{"formula": "Be-doped rock-salt MgO (4 Be replacing Mg in 16 formula units)", "case": "single quasirandom P1 structure, (001) thin film at a biaxial misfit strain of +2%, pseudocubic lattice parameters a ≤ b", "xc": "PBEsol on r²SCAN+rVV10 geometries", "remark": "not checked against measurements", "average beryllium Born charge along a [e]": 1.82, "average Born effective charge of Be along the b axis [e]": 1.84, "mean Born effective charge Z*cc of Be [e]": 1.83, "average magnesium Born charge along a [e]": 1.99, "average Born effective charge of Mg along the b axis [e]": 1.99, "mean Born effective charge Z*cc of Mg [e]": 1.97}
{"formula": "the gas-phase dissociation EtSH⁺ → C2H5⁺ + SH", "case": "parent molecule: ethanethiol", "xc": "ωB97M-V//ωB97X-D3(BJ)", "remark": "not checked against measurements", "ΔE_diss(0 K) [eV]": 1.96}
{"formula": "β-Si3N4", "sg": "P63/m", "case": "interstitial Pt, in its lowest form at each charge", "xc": "DD-r²SCAN", "remark": "not checked against measurements", "lowest principal elastic dipole moment at charge 0 (positive sign: defect expands the lattice) [eV]": 5.1, "intermediate eigenvalue of the elastic dipole tensor in charge state 0 (positive for lattice expansion) [eV]": 5.1, "highest principal component of the elastic dipole tensor, P_max (charge state 0, positive for expansion of the host) [eV]": 7.7}
{"formula": "cubic TiN", "sg": "Fm-3m, #225", "case": "Ni replacing Ti at the metal-centered coherent twin boundary (cations on the twin plane), (111),", "xc": "PBEsol on r²SCAN geometries", "remark": "not checked against measurements; the reference site may not be converged; a lower structure may be missing", "E_seg at the site nearest the fault plane, negative for binding [eV]": 0.163}
{"formula": "m-HfO2(001), clean surface", "case": "etch step *Hf + *OH + HCl(g) → *Hf-Cl + H2O(g) (HCl turning OH into H2O; once the site has reacted with 1 HCl), 1.06 nm² surface cell", "xc": "r²SCAN+rVV10", "remark": "the surface is metastable, as it has a lower form", "d(Hf–Cl) of the new bond in the product [Å]": 2.46}
{"formula": "amorphous mixed oxide of indium, gallium and zinc in the atomic proportions 2:1:3", "case": "Zn atom (bonded to 4 O at 1.92 to 1.98 Å), pristine structure from quench run 1", "xc": "LAK on r²SCAN geometries", "remark": "such values missed their lab check; a learned potential made the glass", "zinc-67 quadrupolar coupling C_Q [MHz]": 11.8}
{"formula": "gas-phase dissociative electron attachment e⁻ + GeMe → Ge + CH3⁻", "xc": "PBE0-D3(BJ)//ωB97X-D3(BJ)", "remark": "not checked against measurements; an atom's spin-orbit lowering may be too small", "0 K thermochemical limit for the reaction [eV]": 2.67}
{"formula": "3R-MoS2", "sg": "R3m, #160", "case": "interstitial Mg", "xc": "HSE06 hybrid DFT", "remark": "a lower state may be missing; a less sure level; may be too deep; a charge may not be stable; this method missed its lab check", "double donor level (2+/+) above Ev [eV]": 1.00, "double donor level (2+/+) below Ec [eV]": 0.34, "donor level (+/0) above Ev [eV]": 1.19, "donor level (+/0) below Ec [eV]": 0.15}